With PBEsol on r2SCAN geometries, we obtain for Pt diffusion via vacancies in orthorhombic TiSi₂ in Cmcm (on Ti's site, paired with a vacancy of Ti, axes a < c < b) (remark: not checked against measurements) an Eb(solute–vacancy), with Eb > 0 for attraction of 0.37 eV.
With r2SCAN+rVV10, we obtain for a tetragonal BaTiO₃(001) thin film (space group P4mm) with platinum (001) top and bottom electrodes shorted together (17 cation planes thick, ending in TiO2, fcc Pt strained to fit the film, abrupt single-domain model, with Sn in place of all the outermost cations at its top interface, polarized toward the top interface, planes counted from the interface that the polarization points away from) (remark: not checked against measurements) a Fermi-level density of states of cation layer 13 of 0.00033 per eV per cation, a Fermi-level density of states of cation layer 14 of 0.00033 per eV per cation, a Fermi-level density of states of cation layer 15 of 0.0096 per eV per cation, a Fermi-level density of states of cation layer 16 of 0.017 per eV per cation and a Fermi-level density of states of cation layer 17 of 0.086 per eV per cation.
With HSE06 on r2SCAN+rVV10 geometries, we obtain for layered hexagonal phase of AlN containing zinc at 16.7% and silicon at 16.7% of the cation sites, constrained to stay flat (clamped to the wurtzite phase's (0001) plane at +3% biaxial strain, one quasi-random Al32Zn8Si8N48 cell) (remark: not checked against measurements) a ΔE relative to the wurtzite film of 323.2 meV per formula unit.
With DD-PBE0 on HSE06 geometries, we obtain for N on O's site next to Y on Ti's site in anatase TiO2 in I41/amd (charge +1, spin 1/2, about Cs symmetry) a total net spin on nitrogen atoms of 0.66 electrons, a total net spin on oxygen atoms of 0.36 electrons, a total net spin on titanium atoms of -0.03 electrons and a total net spin on yttrium atoms of 0.01 electrons.
Calculations on the gas-phase dissociative ionization e⁻ + BBr3(py) → BBr2(py) + Br⁺ + 2 e⁻ (py: pyridine) with CCSD(T)//ωB97X-D3(BJ) (remark: not checked against measurements) yield a 0 K thermochemical threshold energy of 14.69 eV.
Calculations on the band of the O-H stretch of hydrogen-bonded OH bonded to Ga and In (the lower in wavenumber of 2 such; one mode per cell) at the reacting site before the step O-H* + O-WF5* → (O)2WF4* + HF (earlier: WF6 binds at O-H and loses F as HF) on amorphous InGaZnO₄ with 6.9 OH/nm² (1.2 nm² cell) with rev-vdW-DF2 (remark: one small patch, and a learned potential made the glass) yield an average bond length for the stretching mode of 1.002 Å.
With RPBE on r2SCAN geometries, we obtain for Zn diffusion via vacancies in cubic PtAl₂ in Fm3̄m (on Al's site, paired with a vacancy of Al) (remark: not checked against measurements) an Eb(solute–vacancy), with Eb > 0 for attraction of 0.02 eV.
With PBEsol, we obtain for the band of the antisymmetric Si-C stretch of CH3 bonded to Si (mixed with the rock of CH3 bonded to Si; one mode per cell) at the reacting site after the step O-H* + SiMe2(NMe2)2 → O-SiMe2(NMe2)* + HNMe2 on (0001)-oriented α-Al₂O₃ with a hydroxylated surface (15.3 bridging OH sites/nm²) (1.4 nm² cell) (remark: not checked against measurements; the product may have lower forms) a per-cell infrared absorption intensity for light polarized normal to the surface of 0.7 km/mol.
With r2SCAN, we obtain for Be on Ga's site next to a vacancy of As in zinc-blende GaAs in F-43m (charge 0, Cs symmetry, atom: the defect's Be, with 3 As as neighbours) a largest principal self-force constant with all other atoms frozen of 9.70 eV/Å², a self-force constant along the middle principal axis with the rest of the lattice frozen of 9.65 eV/Å² and an on-site force constant along the softest direction (all other atoms fixed) of 2.80 eV/Å².
With LAK + Landauer transport, we obtain for Si-decorated Σ11 (332)[11̄0] STGB of FCC Cu (substituting for Cu, 0.83 solute atoms per nm²) (remark: the same calculation in r2SCAN missed its lab check on pure metals' clean boundaries; may not be converged) a solute-induced increase in specific grain boundary resistance of 0.023 fΩ m², an areal resistance of 0.210 fΩ m², an average electron reflection coefficient of 19.0 % and a G/A (Landauer) of 0.9070 ×10¹⁵ S/m².
Calculations on a Ga atom (bonded to 4 O; 3.40 Å from the defect) at an O vacancy holding one H (charge -1; as H on metal; the missing O was bonded to 1 In and 2 Ga; nearest metals Ga at 1.4 Å, Ga at 1.6 Å, In at 2.4 Å, Ga at 2.8 Å and Ga at 3.4 Å) in amorphous In-Ga oxide (In:Ga = 1:5) with LAK on r2SCAN geometries (remark: such values missed their lab check; a learned potential made the glass; metals trap two of the electrons, and in HSE06 such forms are almost never as stable as charge +1) yield a ⁷¹Ga NMR quadrupolar coupling parameter C_Q of 10.5 MHz.
With optB86b-vdW on r2SCAN geometries, we obtain for Sn_Ru in tetragonal Ru₂Al₃ in I4/mmm (remark: not checked against measurements) a Sn impurity formation energy, referenced to bulk Sn and bulk Ru of 2.71 eV.
With PBE0-D3(BJ) on r2SCAN+rVV10 geometries, we obtain for the reaction Si-O + HBr → Si-Br + H-O of one molecule with one Si-O bond in amorphous SiO₂ containing one OH for every six silicon atoms (simulated as Si₃₆O₇₅H₆) (at one 1.61 Å bond picked as typical, with the attacked Si bonded to 4 O, and the leaving O to 2 Si at an angle of 170° to the bond) (remark: not checked against measurements; the glass is a bond-switching model) a pre-reactive complex energy relative to the separated reactants (free molecule and empty glass) of -0.23 eV.
With r2SCAN+rVV10, we obtain for the clean Ir(100) surface after uptake of 3.4 N atoms/nm² (1.18 nm² cell) (remark: a rebuilt layer, which a real surface needn't reach) a number of broken back bonds per cell of 8.
With LAK on r2SCAN geometries, we obtain for an O atom (bonded to 3 In and 1 Zn; 3.13 Å from the defect) at interstitial H (charge +1; as a hydroxyl; nearest metals Zn at 2.3 Å, Zn at 2.5 Å, Zn at 2.5 Å, Zn at 2.6 Å and Ga at 2.8 Å) in In-Ga-Zn oxide (amorphous, 2:1:3 metal atomic ratio) (remark: such values missed their lab check; a learned potential made the glass) a C_Q (e²qQ/h) of ¹⁷O of 3.42 MHz.
Calculations on a surface O atom (bonded to H and Al, and to In of the adsorbate; donating an H bond to O; level with the adsorbate-free surface's top heavy atom) beside the adsorbed product of the step O-H* + InMe3 → O-InMe2* + CH4 on (101̄0)-oriented AlN whose outermost Al atoms each carry one OH and whose outermost N atoms each carry one H (coverage 1.08 per nm²) with r2SCAN ΔSCF on r2SCAN+rVV10 geometries (remark: its lab check passed, but had no case like this; the surface is metastable, as it has a lower form; the product may have lower forms) yield a binding energy Eb of the oxygen 1s level with respect to the vacuum level of the surface without adsorbates (calibrated to one measured line) of 536.98 eV.
With HISS, we obtain for Ge_Zn in ZnSe (net spin 0 μB at charge +2 and 1 μB at charge +1) a mass-weighted atomic displacement between the relaxed +2 and +1 charge states of 3.28 amu^½ Å and a peak atomic displacement for the +2/+1 charge-state pair of 0.15 Å.
Calculations on a near-interface As dangling-bond trap with Al, Ga and In back bonds (one of each) for Al₂O₃ on As-terminated In₀.₅Ga₀.₅As(001) (1.0 Å into the In0.5Ga0.5As from interface 2, the lower As-terminated (001) face of In0.5Ga0.5As against Al2O3, total charge 0, reaction: As• + H2S → As-SH + H) with r2SCAN (remark: one path at one site in one model; the released atom ends up bonded, not free; an end point may not be fully relaxed; more than one step, with one saddle converged; the path dips below its end; HSE06 and r2SCAN have different tops; not checked against measurements) yield a reverse barrier of 0.48 eV.
With ωB97X-D3(BJ), we obtain for gaseous MgH(NiPr2) (name: (diisopropylamido)hydridomagnesium) a zero-point energy correction of 5.439 eV.
With r2SCAN, we obtain for a Zn atom (neighbours O at 1.94, 1.96, 1.98 and 2.01 Å; nearest metal Zn at 2.77 Å) in In-Ga-Zn oxide (amorphous, 2:1:1 metal atomic ratio) (defect-free, quenched sample 8) (remark: not checked against measurements; a learned potential made the glass) an initial-state Zn 1s core-level binding energy shift relative to the Zn average in the defect-free film of -0.29 eV.
Calculations on As_N–Li_Ga in GaN (in its lowest form at each charge) with HSE06 (remark: its two charges lie on unlike sites or axes; not checked against measurements) yield an ε(0/-1) − E_VBM at ΔV/V = -1.5% (hydrostatic) of 1.477 eV, an ε(0/-1) − E_VBM at ΔV/V = +1.5% (hydrostatic) of 1.319 eV, a thermodynamic transition level ε(0/-1) relative to the valence band maximum under -2% biaxial strain in the (001) plane of 1.990 eV, a thermodynamic transition level ε(0/-1) relative to the valence band maximum under +2% biaxial strain in the (001) plane of 0.729 eV, a defect level E(0/-1) − Ev in the most stable orientation, uniaxially stressed along [100] to -1% strain of 1.604 eV and a defect level E(0/-1) − Ev in the most stable orientation, uniaxially stressed along [100] to +1% strain of 1.342 eV.
Calculations on the gas-phase reaction Ru(C2H5)Cp(CO)2 + SiCl(OSiH3)3 → Ru(C2H5)Cl(CO)2 + Si(OSiH3)3(cyclo[CHCHCHCHCH]) (second reactant: a molecular model of a chloride; surface modeled: silica) with ωB97X-D3(BJ) yield a newly formed Ru–Cl bond distance in product 1 of 2.32 Å, a Mayer bond order (MBO) of the newly formed Ru–Cl bond in the first product of 0.84, a Hirshfeld stockholder charge on the first product's ruthenium atom of 0.35 e, a distance between the newly bonded Si and C atoms in the second product of 1.87 Å, a second-product Mayer bond order for the newly created Si–C bond of 0.98 and a Hirshfeld charge of the reaction-site Si atom in the second product of 0.56 e.
With RPBE//rev-vdW-DF2, we obtain for the reaction Ti(N(CH3)2)4* + H* → Ti(N(CH3)2)3* + HN(CH3)2* on Si/Ti-terminated Ti5Si3(0001) (remark: this method puts whole depositions too far uphill; the program warned about an electronic state) a reaction energy relative to isolated adsorbed species, without coadsorbate interactions of 0.08 eV.
Calculations on a Zn atom (bonded to 4 O at 1.96 to 2.03 Å) in amorphous In-Zn oxide (In:Zn = 1:3) (defect-free, quenched sample 7) with HSE06 on r2SCAN geometries (remark: such values missed their lab check; a learned potential made the glass) yield a ⁶⁷Zn quadrupolar coupling constant C_Q of -17.9 MHz.
With rev-vdW-DF2//r2SCAN+rVV10, we obtain for the reaction O-GeCl3* + Sb(SiMe3)3 → O-GeCl2(Sb(SiMe3)2)* + SiMe3Cl (ligand swap with a co-reactant; following O-H* + GeCl4 → O-GeCl3* + HCl; the grafted Ge is bonded to one O of the surface) on alpha-cristobalite SiO₂ (101) surface, single silanol coverage 4.9 /nm² (1.63 nm² cell) (remark: not checked against measurements) a surface reaction barrier from the adsorbed reactant, E_act of 0.46 eV, a transition-state energy relative to the separated reactants of -0.29 eV, a backward barrier from the adsorbed products of 1.66 eV and an Ea,overall incl. desorption (largest energy increase from any state to a later one) of 0.60 eV.
Calculations on H transfer to the surface (SiHCl₃* → SiCl₃* + H*) on the Si-terminated Mo₃Si(110) slab with a preadsorbed C layer of 8.9 atoms nm⁻² (1.35 nm² cell) with harmonic transition-state theory on rev-vdW-DF2 (remark: this method missed its lab check on clean surfaces' barriers; the surface itself rearranges; an adsorbed state may be short-lived; may include a further rebuilding of the surface) yield a common logarithm of the rate constant of the back reaction in s⁻¹ per site, at 300 °C and unit coverages of -1.7.
With r2SCAN+rVV10 + spin-orbit coupling, we obtain for substrate-free 1L-WSi₂N₄ with one adsorbed N atom (remark: such values missed their lab check) a charge-state transition level (+/0) referenced to the VBM of -0.46 eV, a charge-state transition level (+/0) under the CBM of 2.69 eV, a vacuum-aligned ε(+1/0) of -5.68 eV, a charge-state transition level (0/−) referenced to the VBM of 0.67 eV, a charge-state transition level (0/−) under the CBM of 1.55 eV and a vacuum-aligned ε(0/-1) of -4.54 eV.
Calculations on Cl_Se in 2H-WSe₂ in P6₃/mmc (net spin 0 μB at charge +1 and 1 μB at charge 0) with DD-r2SCAN (remark: from an extrapolated curve; such values missed their lab check) yield a lattice relaxation energy in charge state 0, starting from the relaxed structure of charge state +1 of 0.16 eV and a mean number of phonons emitted (Huang–Rhys factor) on relaxing in charge state 0 from the charge +1 geometry of 11.
Calculations on the aqueous conversion of [Ca(NH2OH)(OH)(H2O)6]⁺ (dodecahedral, singlet, ligand bound by 1 amine N, protonated at O on N) to [Ca(NH2O)(H2O)6]⁺ (capped trigonal prismatic, singlet, ligand bound by 1 O on N) (balanced by liquid water; ligand, in any protonation state: hydroxylamine) with LC-ωPBE-D3(BJ)/SMD//B3LYP-D4 with no outer waters (remark: not checked against measurements) yield a standard Gibbs energy change at 25 °C of -3.0 kJ mol⁻¹.
Calculations on B_Mg–N_O in MgO (charge 0, atom: B with 1 N at 1.41 Å, 2 O at 1.47 Å and 3 Mg at 2.35 to 2.45 Å, part of the defect) with r2SCAN ΔSCF (remark: such values missed their lab check, which had only other elements) yield a B 1s XPS chemical shift vs. B on the Mg site (q = +1) of -1.98 eV, an initial-state contribution to the B 1s core-level shift relative to substitutional B on the Mg site in charge state +1 of -1.63 eV and a B 1s XPS shift due to final-state effects (referenced to boron substituting for magnesium in the +1 charge state) of -0.35 eV.
With HSE06, we obtain for V_Ga near the interface of SiO₂ on the polar faces of Al₀.₂₅Ga₀.₇₅N (3.2 Å into the Al0.25Ga0.75N from interface 1, the metal face, (0001), of Al0.25Ga0.75N against SiO2, at a site bonded to 4 N) (remark: one site in one model; not converged with the cell's size; this method missed its lab check) a vertical transition level relative to the valence band maximum of Al₀.₂₅Ga₀.₇₅N, q = -2 → -3 of 3.79 eV, an ionic relaxation energy in charge state -3 after a vertical transition from charge state -2 of 0.93 eV, a vertical transition level relative to the valence band maximum of Al₀.₂₅Ga₀.₇₅N, q = -3 → -2 of 2.05 eV, an ionic relaxation energy in charge state -2 after a vertical transition from charge state -3 of 0.81 eV and a ΔQ between the relaxed geometries of charge states -2 and -3 of 2.6 amu^½ Å.
With PBEsol on r2SCAN geometries, we obtain for Y migration by the vacancy mechanism in W2C in P-31m (on W's site, paired with a vacancy of W) (remark: not checked against measurements) an Eb(solute–vacancy), with Eb > 0 for attraction of 0.36 eV.